wurtz-stannite Li₂CdSnS₄ | DFT (r2SCAN) | shear modulus 16.3 GPa | Young's modulus 43.0 GPa | Poisson ratio 0.32 | density 3.39 g/cm³ | hydrostatic bulk modulus 39.0 GPa | universal anisotropy index 0.27
Ni₈SnAs₂ (P1̄) | DFT (r2SCAN) | volume 12.2 Å³ per atom
CsTlTiSe3 (C2/m) | r²SCAN+rVV10 | band centre from the valence band top (filled shells, Ti 3d) -1.48 eV | electrons per atom (filled shells, Se 4p) 4.7 | band centre from the valence band top (filled shells, Se 4p) -1.31 eV
IrPt₃Ge₄ (Pm) | DFT (r2SCAN) | mean Bader charge (Ir) -0.63 e | mean Bader charge (Pt) -0.63 e | mean Bader charge (Ge) 0.63 e
CsCr₃S₅ (C2/m) | DFT (r2SCAN) | effective density of valence states at 300 K 1.9e+20 per cm³ | distance to the next valence band of its spin 0.07 eV | distance to the valence top of the other spin 0.23 eV
GaTc3O12 (R3c) | DFT (r2SCAN) | nearest neighbours (Tc–O) 1.67 Å | nearest neighbours (Ga–O) 1.95 Å
YAgPb (P-62m) | DFT (r2SCAN) | nearest neighbours (Ag–Pb) 2.89 Å | nearest neighbours (Y–Pb) 3.18 Å
WP4O12 (C2/c) | r²SCAN+U | sizes of spin moments (with spin-orbit coupling, W) 0.90 μB
Au4Ga2Bi3 (C2/m) | DFT (r2SCAN) | resistivity times mean free path along worst axis 15.2 ×10⁻¹⁶ Ω m²
Cs₂TlFeF₆ (Fm3̄m) | r²SCAN+U | bulk over shear modulus 2.61 | longitudinal sound speed 3.36 km/s | transverse sound speed 1.69 km/s | mean sound speed 1.90 km/s | Debye temperature 209 K | minimum lattice thermal conductivity 0.52 W/(m K)
Pd4Au3In4 (Immm) | DFT (r2SCAN) | absorption of a small sphere in water (400 to 700 nm) 23 μm²/μm³ | absorption of a small sphere in water (700 to 1350 nm) 3.8 μm²/μm³
C₈H₁₂N₂O₈Zn (P2₁/c) | r²SCAN+rVV10 | elastic constant (C44) 4.3 GPa | elastic constant (C55) 8.5 GPa | elastic constant (C66) 11.1 GPa | elastic constant (C15) -11.8 GPa | elastic constant (C25) -3.9 GPa | elastic constant (C35) -4.4 GPa